We ran rev-vdW-DF2 on Ru(CH3C(O)CHC(CH2)O)(acac)2 adsorbed on Ru(10-11) (acac: acetylacetonate) (remark: close to its periodic image, so may depend on the cell's size) and found that its shortest bond from adsorbate Ru to surface Ru is 2.62 Å, its minimum bond length from adsorbed-species carbon to surface ruthenium is 2.18 Å, its minimum bond length from adsorbed-species oxygen to surface ruthenium is 2.05 Å, its minimum bond length from adsorbed-species hydrogen to surface ruthenium is 1.98 Å, its maximum C–C bond distance in the adsorbate is 1.52 Å and its largest Ru-O bond length inside the adsorbate is 2.10 Å.